Simulation summary

We ran DFT (r2SCAN) on Al1 Ni7 (space group Fm-3m) and found that its interband contribution to ε_2 at 3 eV is 11 and its interband contribution to ε_2 at 5 eV is 6.3.

We ran DFT (r2SCAN) on Al4 V2 Zr1 (space group I4/mmm) and found that its interband contribution to ε_2 at 0.5 eV is 49, its interband contribution to ε_2 at 0.75 eV is 35, its interband contribution to ε_2 at 1 eV is 23, its interband contribution to ε_2 at 1.25 eV is 21, its interband contribution to ε_2 at 1.5 eV is 26 and its interband contribution to ε_2 at 2 eV is 24.

We ran DFT (r2SCAN) on As1 Sb3 Zr5 (space group P63/mcm) and found that its interband contribution to ε_2 at 3 eV is 12 and its interband contribution to ε_2 at 5 eV is 12.

We ran r2SCAN+rVV10 on Au2 Bi4 Pt1 (space group Cmmm) and found that its interband contribution to ε_2 at 3 eV is 13 and its interband contribution to ε_2 at 5 eV is 7.7.

We ran DFT (r2SCAN) on Y5Ag4In (space group P4/mmm) and found that its interband contribution to ε_2 at 3 eV is 9.3 and its interband contribution to ε_2 at 5 eV is 4.9.

When Ge4 Ni7 (space group Imm2) is calculated with DFT (r2SCAN), the interband contribution to ε_2 at 0.5 eV is 60, the interband contribution to ε_2 at 0.75 eV is 36, the interband contribution to ε_2 at 1 eV is 27, the interband contribution to ε_2 at 1.25 eV is 30, the interband contribution to ε_2 at 1.5 eV is 23 and the interband contribution to ε_2 at 2 eV is 14.

When LaNi2Al5 (space group Immm) is calculated with DFT (r2SCAN), the interband contribution to ε_2 at 3 eV is 15 and the interband contribution to ε_2 at 5 eV is 9.4.

We ran DFT (r2SCAN) on Ag2 Au6 Pt1 (space group C2/m) and found that its interband contribution to ε_2 at 3 eV is 7.6 and its interband contribution to ε_2 at 5 eV is 5.0.